Calculated properties

Formula & Symmetry & Functional & Result \\
\hline
Cu2 Hf1 Nb1 Si4 & No. 99 & r2SCAN meta-GGA & shear modulus 109 GPa; E 266 GPa; Poisson coefficient 0.22; mass density 7.31 g/cm³; bulk modulus of elasticity 157 GPa; universal anisotropy 0.33 \\
Cl8 Cr1 Ge2 Rb1 & No. 147 & HSE06 hybrid DFT & calculated minimum direct band gap 3.27 eV \\
Ge1 Te5 Zr4 & No. 12 & r2SCAN+rVV10 & EFG tensor eigenvalue V$_{zz}$ for Ge -0.93 ×10²¹ V/m²; Ge-site field-gradient asymmetry parameter 0.53; abs(C$_Q$) for Ge 4.41 MHz; max. NQR freq. (Ge) 0.718 MHz \\
C1 Sc2 Sn1 & No. 194 & r2SCAN meta-GGA & bare Drude plasma energy 4.69 eV; lowest principal unscreened plasma frequency 1.62 eV; lowest bulk plasmon energy 13.92 eV; interband transition threshold 0.57 eV; −ε$_1$/ε$_2$ at 633 nm 0.19; solar absorptivity of the opaque material 47 % \\
Ga2 Se5 & No. 12 & r2SCAN+rVV10 & bulk elastic modulus 24 GPa \\
YCoGa4 & Pmma & r2SCAN meta-GGA & optical reflectivity R at 450 nm 57 %; optical reflectivity R at 550 nm 56 %; optical reflectivity R at 633 nm 56 %; optical reflectivity R at 650 nm 57 % \\
Fe1 Hf4 Rh3 & No. 123 & r2SCAN meta-GGA & relative change in magnetic moment per unit volumetric strain, (dM/M)/(dV/V) 2.39; bulk modulus of elasticity 172 GPa \\
In2 Mg3 Sn1 & No. 123 & r2SCAN meta-GGA & shortest Mg–In bond length 3.15 angstrom; shortest Mg–Sn bond length 3.19 angstrom \\